Calculated properties

Si42C10O64 model of amorphous silicon oxycarbide containing 9 at.% carbon and no hydrogen, one Cl2 molecule by transition-state theory on rev-vdW-DF2 on r2SCAN+rVV10 geometries (remark: not checked against measurements; the glass is a bond-switching model; may hold only below about 10^2 Pa; for the intact gas, which may also react with the glass; may be too low, as a cell with no path isn't counted; uncertain by an order of magnitude or more; a real film may be far more permeable; in some cells the top is approximate, as no saddle converged) -> decadic logarithm of the gas permeability coefficient in mol/(m s Pa), low-concentration limit, 25 °C, median of 4 model cells -33.2
N/RuAl(110) with 12.0 N atoms nm⁻² adsorbed on the originally clean surface, 1.00 nm² surface cell by r2SCAN+rVV10 (remark: a rebuilt layer, which a real surface needn't reach; r2SCAN+rVV10's magnetism here may be an artefact) -> mean net Bader charge before modification, lifted surface Al atoms bonded to 3 added N atoms 1.72 e, post-modification mean Bader charge, lifted surface Al bonded to 3 added N 2.45 e, initial mean length of the Al–Ru back bonds that survive modification, for surface Al that ends up lifted and bonded to 3 added N 2.577 Å, average length of the intact Al–Ru back bonds after surface modification (lifted surface Al bonded to 3 added N) 2.731 Å
monoclinic P21/c ZrO2, epitaxially strained to the (011) plane of the polar phase at 0% biaxial strain, in its own lowest-energy orientation by DFT-r2SCAN (remark: not checked against measurements) -> tr(ε^S)/3 (static, relative) 25.9, static permittivity normal to the film (at fixed strain, with its long axis at about 45° to the film's normal, its twofold axis in the film's plane and the normal within its acute angle) 21.9, average ion-clamped dielectric constant ε∞ 4.87, ε_min^S (static, smallest principal value) 18.1, intermediate principal static dielectric constant (strain-clamped) 28.1, highest principal static k value at fixed strain 31.5
gaseous AlMe(SiH3), name: methyl(silyl)aluminium by binary-encounter-Bethe (BEB) theory on Hartree-Fock orbitals with an ωB97M-V threshold (remark: not checked against measurements) -> electron-impact TICS at 8 eV 0.314 Å², electron-impact TICS at 10 eV 0.876 Å², electron-impact TICS at 12 eV 1.63 Å², electron-impact TICS at 15 eV 3.17 Å², electron-impact TICS at 20 eV 6.06 Å², electron-impact TICS at 30 eV 9.49 Å²
Mg-Ta co-doped wurtzite AlN with 25% Mg and 12.5% Ta on the cation sites, (0001)-oriented film at +3% epitaxial strain, biaxial, one Al30Mg12Ta6N48 special quasirandom structure, uniform switching through the hexagonal layered (h-BN-type) phase by DFT (LDA) (remark: not checked against measurements) -> polarisation switching barrier 19.2 meV per formula unit, relative energy of the reversed state (initial state = 0, dopants not redistributed) -2.3 meV per formula unit, switched charge density along c divided by two (Ps) 95.8 μC/cm²
gas-phase reaction SbH2(NiPr2) → SbH2 + NiPr2 by a collision-limit estimate on CCSD(T)//PBE0-D3(BJ) (remark: not checked against measurements) -> upper limit of log10 k∞ (k∞ in s⁻¹) at 200 °C -2.9, upper limit of log10 k∞ (k∞ in s⁻¹) at 300 °C 0.9, upper limit of log10 k∞ (k∞ in s⁻¹) at 400 °C 3.5
diamond-cubic Ge in Fd-3m, No. 227, (O(i)–As(Ge)) defect complex, at the measured lattice, charge +1, atom: As with 4 Ge at 2.44 to 2.50 Å and 1 O at 2.85 Å, part of the defect by DFT-r2SCAN -> QTAIM atomic charge of As in the ground state -0.39 e
gaseous SiCpF3, name: (cyclopentadienyl)trifluorosilane by binary-encounter-Bethe (BEB) theory on Hartree-Fock orbitals with an ωB97M-V threshold (remark: not checked against measurements) -> electron-impact TICS at 70 eV 14.4 Å², electron-impact TICS at 100 eV 14.6 Å², electron-impact TICS at 200 eV 12.3 Å², electron-impact TICS at 500 eV 7.63 Å², electron-impact TICS at 1000 eV 4.73 Å²
InGaZnO4 in the amorphous phase, O atom (bonded to 3 In and 1 Zn; 3.87 Å from the defect) at interstitial H (charge -1; as H on metal; nearest metals Zn at 1.7 Å, In at 1.8 Å, Zn at 2.8 Å, In at 2.8 Å and Ga at 2.9 Å) by DFT-r2SCAN (remark: such values missed their lab check; a learned potential made the glass; usually not the lowest form at this charge) -> nuclear quadrupole coupling constant C_Q of ¹⁷O 3.37 MHz, electric-field-gradient (EFG) asymmetry η 0.59
HfZrO4 in Pc, Ta on Hf's site next to interstitial H, polar orthorhombic phase, Hf and Zr in alternate (001) planes, charge -2, C1 symmetry, local vibrational mode: the 3rd highest of 3 by DFT-r2SCAN -> harmonic vibrational wavenumber 850 1/cm
monoclinic HfO2, (H(i)–Al(Hf)) defect complex, spin-polarized, total moment 1 μB at charge state -1 and 0 μB at charge state -2, not the lowest-energy structure but a metastable one at charge state -1 by HSE06 + one-dimensional multiphonon theory (remark: one charge is never the lowest (negative U); it has rearranged away from the named sites; one vibration describes it poorly; depends on where the coupling is taken; such values missed their lab check badly, and real capture can be far faster) -> σn (direct multiphonon, 300 K, q = -1) 4.4e-21 cm², σn (direct multiphonon, 150 K, q = -1) 2.9e-22 cm², σn (direct multiphonon, 450 K, q = -1) 2.3e-20 cm², electron capture coefficient Cn at 300 K by direct multiphonon capture, initial charge state -1 4.1e-14 cm³/s, activation energy of the electron capture cross-section near 300 K, charge state -1 0.11 eV
monoclinic YAl3N4 in Cm, No. 8, Sb(Al) defect, ordered compound, not a random alloy, Wyckoff site 2a, 4 × N at d_avg = 1.96 Å by DFT-HSE06 -> nearest-neighbour Sb–N distance, charge state +2 2.00 Å, distance of the Sb atom from the lattice site, charge +2 0.05 Å, nearest-neighbour Sb–N distance, charge state 0 2.09 Å, distance of the Sb atom from the lattice site, charge 0 0.16 Å, nearest-neighbour Sb–N distance, charge state -2 2.22 Å, distance of the Sb atom from the lattice site, charge -2 0.47 Å
(111) superlattice composed of the perovskites SrTiO3 and LaAlO3, alternating 1 and 1 cation layers, zero stress, space group I-4, pseudocubic axes with a ≤ b ≤ c by r2SCAN+rVV10 (remark: not checked against measurements; its symmetry isn't settled) -> a 3.826 Å, lattice parameter b 3.826 Å, cell parameter along the c axis 3.851 Å, cell volume per formula unit 56.37 Å³, average bond angle at the anions bridging octahedra 171.7 degrees
loss of one Cl atom from adsorbed BH2Cl to the Ir(111) surface, leaving BH2* and Cl* by rev-vdW-DF2 (remark: not checked against measurements) -> surface reaction energy ΔE, each adsorbate in its own cell -0.20 eV
aqueous equilibrium [WO3(OH)]⁻ + Cl⁻ + H2O + H⁺ ⇌ [WO2Cl(OH)2(H2O)]⁻ by r2SCAN-D4/SMD//B3LYP-D4 with 12 explicit outer waters (remark: not checked against measurements, and ωB97M-V/SMD's mean absolute error on binding constants is 1.8 log units) -> log Keq at 25 °C -1.0
CH3NHCH2* on W(110) by optB88-vdW//rev-vdW-DF2 (remark: the same calculation in rev-vdW-DF2 missed its lab check) -> ΔE_form with CH4, NH3 and H2 gases as the energy reference 0.52 eV
single F atom inserted into amorphous Mo2C, in one cell, at the highest saddle of the easiest endless path, with nearby atoms Mo 2.04, Mo 2.12, Mo 2.28, C 2.30, Mo 2.50, Mo 2.58 Å away, without zero-point energy by DFT-r2SCAN (remark: not checked against measurements; for H in metallic glasses such barriers are mostly above the measured ones; a learned potential made the glass) -> activation energy of permeability (per atom, from F2 gas) 0.01 eV
molecular O2 trapped interstitially in an amorphous In/Ga/Zn oxide, In:Ga:Zn = 5:1:6, cavity-adjacent site, triplet η¹-O2 when q = 0, terminal O not metal-coordinated, bound O at r(In–O) = 2.60 Å, EC − EF = 0, relative to O2(g) by HISS (remark: a learned potential made the glass; not checked against measurements, and a related check on crystals missed; without dispersion; one site in one model) -> energy required to form the defect in charge state 0 1.21 eV, energy required to form the defect in charge state -1 -0.02 eV, energy required to form the defect in charge state -2 -0.59 eV
gaseous Mo(NH3)⁻, sextet, anion of: amminemolybdenum by ωB97X-D3(BJ) (remark: the ion is at best metastable) -> q_Hirshfeld(Mo) -0.90 e, Hirshfeld charge of the ammine ligand -0.10 e, net Hirshfeld spin population at the Mo site 5.12, Hirshfeld ρ_spin(NH3) -0.11
H-Si(110) surface with each top Si atom singly terminated, etch step (*Si)(*SiH)2SiH + HBr(g) → (*SiH)2SiHBr + *SiH (HBr breaking the Si-Si back bond), 1.25 nm² surface cell by HSE06-D3(BJ)//r2SCAN+rVV10 (remark: r2SCAN+rVV10 missed its lab check on barriers) -> intrinsic activation barrier (referenced to the adsorbed reactants) 2.14 eV, ΔE‡ measured from the separated reactants 1.94 eV, backward activation energy Ea,b 2.37 eV, overall reaction barrier, taken as the greatest climb from any state to one after it 2.14 eV
amorphous SiO2 with 4.1 × 10¹⁴ Si-CH3 groups/cm², etch step (*O)3Si(CH3) + HF(g) + HF(g) → (*O)2SiF(CH3) + *OH + HF(g) (HF breaking the Si-O back bond, with a second HF as the proton's relay), Si site with initial Si-O bond lengths of 1.61, 1.64 and 1.66 Å and Si-C of 1.84 Å, cleavage of the 1.66 Å bond, 1.45 nm² surface cell by HSE06-D3(BJ)//r2SCAN+rVV10 with a CCSD(T) cluster correction (remark: not checked against measurements; a better way to the gas may need less; may include the release of crowding strain; one patch of a glass that a learned potential made; one site of one small amorphous model) -> desorption energy of the gas-phase product 0.31 eV
gaseous Ti(NEtMe)3, name: tris(ethylmethylamido)titanium by r2SCAN-D4//ωB97X-D3(BJ) (remark: not checked against measurements) -> vertical ionization energy 5.56 eV, ionization energy (adiabatic, cation rearranged) 5.02 eV, adiabatic electron affinity Eea 0.16 eV, negative-ion vertical detachment energy 0.50 eV
monoclinic HfO2 (P21/c) with uncompensated O vacancies on 1.56% of O sites, in its most stable orientation for a coherent match to the (001) plane of the polar polymorph under +2% biaxial strain, Hf32O63 supercell by DFT (LDA) (remark: not checked against measurements) -> tr(ε^S)/3 (static, relative) 17.4, static permittivity normal to the film at fixed strain, with its long axis in the film's plane and its twofold axis in the film's plane 20.2, average ion-clamped dielectric constant ε∞ 5.13, ε_min^S (static, smallest principal value) 14.5, intermediate principal static dielectric constant (strain-clamped) 17.5, highest principal static k value at fixed strain 20.2
amorphous Al2O3 with 7.2 OH per nm², reaction C4H4N* + H2 → pyrrole + H* at a full inhibitor layer of pyrrole (bound by pyrrole + OH* → C4H4N* + H2O; 2.7 per nm²), 1.11 nm² cell, gas at 10 Pa by transition-state theory on HSE06-D3(BJ)//r2SCAN+rVV10 (remark: r2SCAN+rVV10 missed its lab check on layers' densities and losses; one patch of a glass that a learned potential made; the slab has a lower form) -> EA (Arrhenius) for volatile product desorption at 250 °C 0.64 eV, 250 °C desorption rate constant of the gaseous product, as log10(k/s⁻¹) 10.0